Crystal; Case; Functional; Remark; Result
a-SiO₂ (4.1 OH/nm²); "band of the skeletal bend at N bonded to two C and Hf (mixed with the skeletal bend at Hf bonded to N and four O; one mode per cell) at the reacting site after the step O-H* + (O)2Hf(NEtMe)2* → (O)3Hf(NEtMe)* + HNEtMe (earlier: Hf(NEtMe)4 binds at O-H and loses NEtMe as HNEtMe, then the grafted group loses NEtMe as HNEtMe to another O-H), in-plane cell area of 1.5 nm²"; rev-vdW-DF2; "such values missed their lab check in r2SCAN+rVV10; one small patch, and a learned potential made the glass; the product may have lower forms"; harmonic frequency 416 cm⁻¹
amorphous InGaZnO4 with 6.9 OH per nm²; band of the O-H stretch of hydrogen-bonded OH bonded to Ga and In (one mode per cell) at the reacting site before the step O-ZrCl3* + H2O → O-ZrCl2(OH)* + HCl (earlier: ZrCl4 binds at O-H and loses Cl as HCl), 1.2 nm² cell; rev-vdW-DF2; "such values missed their lab check in r2SCAN+rVV10; one small patch, and a learned potential made the glass; other bonds also changed, which the equation doesn't show"; harmonic frequency 3210 cm⁻¹
(0001)-oriented α-Al₂O₃ with a hydroxylated surface (15.3 bridging OH sites/nm²); "band of the bend of OH bonded to two Al (mixed with the rock of CH3 bonded to Si; the lower in wavenumber of 2 such; 6 modes per cell) at the reacting site before the step O-SiMe3* + TiCl4 → O-TiCl3* + SiMe3Cl (earlier: SiMe3(NMe2) binds at O-H and loses NMe2 as HNMe2), in-plane cell area of 1.4 nm²"; rev-vdW-DF2; such values missed their lab check in r2SCAN+rVV10; harmonic vibrational frequency (intensity-weighted average) 849 cm⁻¹
clean Mo(110); "band of the bend of CH bonded to two C and two Mo (mixed with the C-C stretch of CH bonded to two C and Mo; C-C stretch of CH bonded to two C and two Mo; the 2nd highest in wavenumber of 7 such; one mode per cell) at the reacting site after the step RuCp2 → Ru(C5H5)* + C5H5*, in-plane cell area of 1.1 nm²"; rev-vdW-DF2; "such values missed their lab check in r2SCAN+rVV10; the product may have lower forms"; harmonic frequency 1258 cm⁻¹
GaN(101̄0) slab with a single H adsorbed on every top-layer N and a single NH₂ on every top-layer Ga; "band of the bend of NH bonded to Ga and Si (the higher in wavenumber of 2 such; one mode per cell) at the reacting site after the step N-H* + SiMe3(NMe2) → N-SiMe3* + HNMe2, in-plane cell area of 1.0 nm²"; r2SCAN+rVV10; the product may have lower forms; harmonic frequency 1179 cm⁻¹
otherwise H-covered Si(001)-2×1; band of the rock of CH3 bonded to Si (2 modes per cell) at the reacting site after the step SiH3CH3(g) → SiH3* + CH3* (at the two atoms of one dimer (bare Si and bare Ge)), 2.4 nm² cell; rev-vdW-DF2; the product may have lower forms; harmonic vibrational frequency (intensity-weighted average) 763 cm⁻¹
β-Si₃N₄(0001) with 6.0 NH₂/nm² and 6.0 NH/nm²; "band of the skeletal bend at CH bonded to two C (mixed with the C-C stretch of CH bonded to two C; the highest in wavenumber of 3 such; 2 modes per cell) at the reacting site after the step N-H* + SiPh(OMe)3 → N-SiPh(OMe)2* + MeOH, in-plane cell area of 1.5 nm²"; PBEsol; "such values missed their lab check in r2SCAN+rVV10; the product may have lower forms"; harmonic vibrational frequency (intensity-weighted average) 1012 cm⁻¹